DFT results

Task: estimate the mBJ result for a neutral tellurium-site vacancy (V(Te)) (site 2 of 3) in Mo2SeTe3 (P3m1, no. 156) (calculated in a cell of 24 atoms).
Answer: total spin magnetic moment of the cell 0.064 μ_B and largest atomic spin magnetic moment 0.025 μ_B

Q: What does DFT-PBEsol give for a tellurium atom occupying a selenium lattice site (Te(Se)) in manganese(II) selenide (R-3m, no. 166) (1 in every 14 substituted)?
A: The total spin magnetic moment of the cell is 0.000 μ_B and the largest atomic spin magnetic moment is 3.974 μ_B.

Q: What does DFT (r2SCAN) give for a neutral yttrium-site vacancy (V(Y)) in yttrium indium oxide (R32, no. 155) (calculated in a cell of 30 atoms)?
A: The total spin magnetic moment of the cell is 3 μ_B and the largest atomic spin magnetic moment is 0.665 μ_B.

Q: What does r²SCAN+D3(BJ) give for a neutral cesium-site vacancy (V(Cs)) (8-fold site) in Cs3NbO8 (I-42m, no. 121) (calculated in a cell of 48 atoms)?
A: The total spin magnetic moment of the cell is 1 μ_B and the largest atomic spin magnetic moment is 0.072 μ_B.